Au3Cd5 [C2/c, no. 15], Sn replacing Cd (6-fold site), substituted fraction x = 1/20 | PBEsol (remark: doubtful) | density of states within about 0.4 eV of the Fermi energy: 0.245 states/eV per atom
Pd2Au [I4/mmm, no. 139], Zr replacing Au, substituted fraction x = 1/9 | BEEF-vdW | density of states within about 0.4 eV of the Fermi energy: 0.965 states/eV per atom
Mo9NiSi6 [C2, no. 5], neutral Si-on-Mo antisite (15-fold site), 32-site supercell | r2SCAN+SOC | density of states within about 0.4 eV of the Fermi energy: 0.576 states/eV per atom
Mg4PdAg2 [R-3m, no. 166], Hg replacing Ag, substituted fraction x = 1/8 | HSEsol | density of states within about 0.4 eV of the Fermi energy: 0.274 states/eV per atom
TiCrAs [P-62m, no. 189], Al replacing As (next to 6 Cr and 3 Ti), substituted fraction x = 1/9 | HSE06 | density of states within about 0.4 eV of the Fermi energy: 0.348 states/eV per atom | electron spin polarization in an energy window around E_F: -73.84 % | largest on-site spin moment: 1.754 Bohr magnetons
AgCuO2 [P6_3/mmc, no. 194] | vdW-DF-cx | density of states within about 0.4 eV of the Fermi energy: 0.848 states/eV per atom | largest on-site spin moment: 0.001 Bohr magnetons
SrRh4Si3 [P4/mmm, no. 123], neutral vacant Sr site, 32-site supercell | HSE06 | density of states within about 0.4 eV of the Fermi energy: 0.281 states/eV per atom
CaIr2Zn4 [I4/mmm, no. 139] | HSE06 | density of states within about 0.4 eV of the Fermi energy: 0.384 states/eV per atom
HfTi4C2N3 [I4mm] | rev-vdW-DF2 | density of states within about 0.4 eV of the Fermi energy: 0.325 states/eV per atom
LaTa2N4 [Cmcm, no. 63], neutral vacant N site (next to 2 Ta), 42-site supercell | HSE06 | density of states within about 0.4 eV of the Fermi energy: 0.174 states/eV per atom
Fe3CoPdNi [Pm, no. 6] | PBEsol | density of states within about 0.4 eV of the Fermi energy: 1.051 states/eV per atom | electron spin polarization in an energy window around E_F: -34.32 % | largest on-site spin moment: 2.738 Bohr magnetons
MoW3 [Fm-3m] | WC | density of states within about 0.4 eV of the Fermi energy: 0.526 states/eV per atom